Computed values

InCdTiCl6 (P312), (11-20) surface, 9.9 Å film by HSEsol → E_vac − E_VBM 6.5 eV
YNbN2O(010) slab (Pmc2_1, orthorhombic), 6.2 Å thick by HSE06 → E_vac − E_VBM 5.9 eV
HgZnSeTe(010) slab (Pmn2_1, orthorhombic), 8.7 Å thick by LDA → E_vac − E_VBM 5.1 eV
plumboselite (Pb3SeO5), sheet, 1L by HLE16 → E_vac − E_VBM 6.4 eV
ordered BaSe0.5Te0.5(010) slab (Pmmn, orthorhombic), 6.8 Å thick by r2SCAN → E_vac − E_VBM 4.4 eV
CaLa2ThN4(100) slab (I4/mmm, tetragonal), 12.8 Å thick by r²SCAN+D4 → E_vac − E_VBM 2.8 eV
BaAl2Te4(101) slab (P4/nbm, tetragonal), 7.8 Å thick by WC → E_vac − E_VBM 5.1 eV
ThZrTiO6(010) slab (Cm, monoclinic), 5.8 Å thick by HISS → E_vac − E_VBM 7.6 eV
MgCd2SSe2(100) slab (Cmc2_1, orthorhombic), 6.3 Å thick by r2SCAN → E_vac − E_VBM 6.4 eV
Ga2BP3 (P3m1), (11-20) surface, 3.6 Å film by HSE06 → E_vac − E_VBM 6.2 eV
MgCuP(001) slab (P4/nmm, tetragonal), 6.1 Å thick by HSE06 → E_vac − E_VBM 3.4 eV
calcium pyroniobate(110) slab (C2/m, monoclinic), 10.9 Å thick by r²SCAN+rVV10 → E_vac − E_VBM 6.9 eV